First-principles data

r²SCAN run on Ti6Pt7Al16 (Fm-3m), In substituting for Al (13-fold site), 1 in 16 finished: density of states within about 0.4 eV of the Fermi level = 0.297 states/eV per atom
rVV10 run on 1T-TiS2 (P-3m1, #164), Br(S), 1 out of 18 finished: density of states within about 0.4 eV of the Fermi level = 0.443 states/eV per atom
r²SCAN run on tetragonal La4Co3PdGe4N4 (I-42m, #121) finished: density of states within about 0.4 eV of the Fermi level = 0.386 states/eV per atom, energy of mixing from LaPdGeN and LaCoGeN in the P4/nmm structure = 0.424 meV/atom
HSE06 run on rhombohedral W6Ni7 (R-3m, #166) finished: density of states within about 0.4 eV of the Fermi level = 0.700 states/eV per atom
TASK run on trigonal W2Mo4C5Si (P3m1, #156), substitutional vanadium impurity at the tungsten site (6-fold site), 16.7% V-doped finished: density of states within about 0.4 eV of the Fermi level = 0.328 states/eV per atom
mBEEF run on monoclinic TiMo2NbTe3Se5 (Pm, #6) finished: density of states within about 0.4 eV of the Fermi level = 0.601 states/eV per atom
MS-B86bl run on trigonal Zr6PdBi2 (P31m, #157), Pb(Bi), 1 out of 6 finished: density of states within about 0.4 eV of the Fermi level = 0.792 states/eV per atom
rVV10 run on hexagonal Fe3GeTe2 (P6_3/mmc, #194), neutral Te(i), 36-atom supercell finished: density of states within about 0.4 eV of the Fermi level = 0.829 states/eV per atom, spin polarisation near the Fermi level = -26.16 %, net spin moment of the cell = 36.78 μB, largest spin moment on one atom = 2.522 μB